{"compound": "a-SiO2 with 4.1 OH/nm²", "system": "reaction O-H* + O-Ru(EtCp)* → (O)2Ru* + EtCpH (later ligand exchange; following O-H* + Ru(EtCp)(dmpd) → O-Ru(EtCp)* + Hdmpd; the grafted Ru is bonded to one O and one OH of the surface; dmpd = 2,4-dimethylpentadienyl), cell cross-section 1.45 nm² parallel to the surface", "method": "ωB97M-V//r2SCAN+rVV10", "remark": "r2SCAN+rVV10 missed its lab check on barriers; a spin crossing wasn't calculated; may be largely strain; one patch of a glass that a learned potential made", "activation barrier [eV]": 1.25, "reverse barrier (from the adsorbed products) [eV]": 0.30, "overall barrier (largest rise from any state to a later one, desorption included) [eV]": 3.93}